Computed values

Hg₅CdSe₆ (space group P31m) was studied in PBEsol, where its bulk modulus equals 51 GPa.

Cu₃Ag₂Co (space group P3̄m1) was studied in r²SCAN, where its bulk modulus equals 138 GPa.

Within MACE-MPA-0 (machine-learned potential), Al2Ga2PSb3 (space group Amm2) is found to have a bulk modulus of 54 GPa.

CuWTi (space group P4/nmm) was studied in PBEsol, where its bulk modulus equals 198 GPa.

Pt₄Zr₃Si₄ (space group Immm) was studied in r²SCAN, where its bulk modulus equals 198 GPa.

BeMgSi₂P₄ (space group I4̄) was studied in PET-OMAD-S (machine-learned potential), where its bulk modulus equals 84 GPa.

TaNb3Pt8 (space group Immm) was studied in PET-OMat-S (machine-learned potential), where its bulk modulus equals 230 GPa.

Within Stillinger-Weber (force field), Hg₂Cd₂S₃Se (space group Pm) is found to have a bulk modulus of 61 GPa.

Sn₃Au₂Ag₂Pd₅ (space group Imm2) was studied in PBEsol, where its bulk modulus equals 137 GPa.

Within PBEsol, Ga₂Ir₄ScMg (space group P4/mmm) is found to have a bulk modulus of 212 GPa.

Within PBEsol, NbK₃O₂SeS (space group Cm) is found to have a bulk modulus of 15 GPa.

Within r²SCAN, SnGe2SiSe7S (space group P1) is found to have a bulk modulus of 19 GPa.